First-principles data

Task: estimate the r2SCAN+rVV10 result for a shorted capacitor of wurtzite Al0.67Sc0.33N (0001) between Al(111) electrodes (10 cation planes thick, ordered alloy with zigzag chains of the rarer cation, fcc Al strained to fit the film, abrupt single-domain model, at the interface that the polarization points toward) (remark: not checked against measurements; an electrode reconstructed).
Answer: areal density of contacts from the film's Al to the electrode's Al 3.6 per nm², shortest length of contacts from the film's Al to the electrode's Al 2.72 Å, mean length of contacts from the film's Al to the electrode's Al 2.72 Å, areal density of contacts from the film's Sc to the electrode's Al 10.9 per nm², shortest length of contacts from the film's Sc to the electrode's Al 3.05 Å and mean length of contacts from the film's Sc to the electrode's Al 3.12 Å

Q: What does PBEsol + Boltzmann transport with electron-phonon scattering give for MgAg2Cd in Fm-3m (remark: the same calculation in r2SCAN missed its lab check)?
A: The phonon-limited resistivity at 295 K is 4.43 μΩ cm and the electron mean free path at 295 K, as ρλ over the phonon-limited resistivity is 20.8 nm.

Q: What does r2SCAN ΔSCF on r2SCAN+rVV10 geometries give for a C atom (bonded to H and 2 C; the 3rd highest in binding energy of 3 such) of gaseous phenol (isolated molecule)?
A: The core-level C 1s binding energy (from the vacuum level, calibrated to one measured line) is 290.04 eV, the core-level C 1s binding-energy shift (relative to C bonded to 4 H in gaseous CH4) is -0.80 eV, the initial-state part of the C 1s shift (relative to C bonded to 4 H in gaseous CH4) is 0.56 eV and the final-state (screening) part of the C 1s shift (relative to C bonded to 4 H in gaseous CH4) is -1.36 eV.

Task: estimate the ωB97M-V with measured sublimation enthalpies and rev-vdW-DF2's formation energy of the solid result for the reaction 3 IrH(PF3)4(g) + 5 SiH4(g) → Ir3Si5(s) + 12 PF3(g) + 23/2 H2(g) (remark: this method missed its lab check).
Answer: reaction enthalpy at 298 K 1.55 eV

Q: What does HSE06 give for H diffusing interstitially in quartz-type germania (path: the lowest for long-range travel, charge +1) (remark: a rival form or path lies close; not checked against measurements)?
A: The lowest principal value of the saddle's elastic dipole less the ground state's orientation average (positive if it expands the crystal) is -4.4 eV, the middle principal value of the saddle's elastic dipole less the ground state's orientation average (positive if it expands the crystal) is -1.5 eV and the highest principal value of the saddle's elastic dipole less the ground state's orientation average (positive if it expands the crystal) is 1.4 eV.

Q: What does RPBE//rev-vdW-DF2 give for the reaction CH3C(C)CCH3* → CH3C(C)CCH2* + H* on Ru(0001) (remark: not checked against measurements)?
A: The reaction energy (each species adsorbed separately) is -0.22 eV.

Task: estimate the r2SCAN result for substitutional Rh on the La site (RhLa) in hexagonal lanthana.
Answer: distance from the Rh atom to its nearest neighbour, O (charge -2) 2.06 Å, displacement of the Rh atom from the lattice site (charge -2) 1.24 Å, distance from the Rh atom to its nearest neighbour, O (charge -4) 2.05 Å and displacement of the Rh atom from the lattice site (charge -4) 1.32 Å

Q: What does HISS give for a-In-Ga-Zn-O (In:Ga:Zn = 1:4:1) containing an O_i defect (at a site where it rests at charge 0 as a peroxide ion, with O bonded to In at 2.19 Å, In at 2.19 Å, and O bonded to Ga at 1.87 Å, In at 2.27 Å, Fermi level at the conduction band minimum, against ½O2) (remark: a learned potential made the glass; not checked against measurements, and a related check on crystals missed; a single hole may be bound too weakly; one site in one model; includes a lasting rearrangement of the glass; a lower form of another sort isn't counted)?
A: The formation energy (charge -1) is -1.03 eV.